Compound	Symmetry	Case	Functional	Remark	Result
La6PtRh3	P21/m, monoclinic	-	r2SCAN	-	volume 28.9 A^3/atom
Al4Ca	I4/mmm, tetragonal	(103) surface	r2SCAN+rVV10	-	E_surf 0.93 J m⁻²
Cu2HgSe3SnTe	Cm, monoclinic	(20-1) surface	r2SCAN+rVV10	-	E_surf 0.49 J m⁻²
N2OSr3Zn	P4/mmm, tetragonal	(001) surface	r2SCAN	may be polar	E_surf 0.75 J m⁻²
natisite-type Li2O5SiTi	-	-	r2SCAN+rVV10, averaged at 300 K	-	direction-averaged hole mass 1.60 m0
ordered Bi2Se1.5S1.5	Pmc21, orthorhombic	-	r2SCAN+D4	-	magnetic moment 0.00 μ_B/atom
B2Ir5NiSc2	P4/mbm, tetragonal	NM calculation	r2SCAN	-	volume 13.0 A^3/atom
Lu2O6U	P2/c, monoclinic	(013) surface	r2SCAN	-	E_surf 0.94 J m⁻²
Au6CuIn3	R-3, rhombohedral	(01-12) surface	RPBE	-	energy of hydrogen adsorption with the revised Perdew–Burke–Ernzerhof (RPBE) functional 0.33 eV
Hf3N4Sc	Pm-3m, cubic	single chlorine impurity atom	r2SCAN	-	solution energy of Cl on the N site 1.36 eV; solution energy of Cl on the N site at saturation 4.24 eV; volume change per Cl atom substituting for N 10.9 Å^3
AsBePSn	Cc, monoclinic	(11-1) surface	r2SCAN	may be polar	E_surf 1.03 J m⁻²
Al3TaTi4	I4/mcm, tetragonal	(211) surface	r2SCAN	-	E_surf 2.05 J m⁻²
AuFe3Sc2	R-3m, rhombohedral	-	r2SCAN	-	B0 119 GPa
RhRu3	P63/mmc, hexagonal	(10-10) surface	r2SCAN	-	work function 4.87 eV
FeSn2	Fddd, orthorhombic	-	r2SCAN	-	formation energy E_f of the most favorable swap defect between two different elements 1.89 eV
NbRh3Al2	P4/mmm	(110) surface	RPBE	-	CO adsorption energy (RPBE) -1.96 eV
BaO4Tm2	Cmcm, orthorhombic	-	r2SCAN	-	shallow-donor binding energy in the hydrogenic effective-mass approximation 38.7 meV; effective donor Bohr radius aD 10.2 Å; static dielectric constant for point-charge screening 18.1
MoTeSe	Pnma	-	r2SCAN	-	r2SCAN electronic dielectric constant 14.10
trigonal FeGa2S4	-	-	vdW-DF-cx	-	ΔHf -0.62 eV per atom
Cu2GeS2Se	Imm2, orthorhombic	-	HSE06	-	calculated minimum direct band gap 0.69 eV; calculated Eg^SOC 0.69 eV
Cu5Sn7	I4mm, tetragonal	(101) surface	the study of adsorption in BEEF-vdW (on RPBE's structures)	-	BEEF-vdW ensemble uncertainty in the H adsorption energy 0.24 eV
Mn3(PO4)2	P21/c	-	r2SCAN+rVV10	-	shear modulus μ 36 GPa; elastic modulus (E) 95 GPa
ordered BaGa0.5Al0.5	Cmcm, orthorhombic	-	r2SCAN	-	magnetic moment 0.00 μ_B/atom
Ag2Al3Ca	P6/mmm, hexagonal	(20-21) surface	r2SCAN	-	E_surf 1.09 J m⁻²